| compound | symmetry | case | theory | result |
|---|---|---|---|---|
| ordered Ga0.75Al0.25P | Pmm2 | - | DFT (PBEsol) | distance from phosphorus to the furthest atom in its first coordination sphere 2.364 Å |
| LaMoP3 | Ama2 | at 1 GPa | DFT (PBEsol) | distance from phosphorus to the furthest atom in its first coordination sphere 2.511 Å; relative volume change -2.592 % |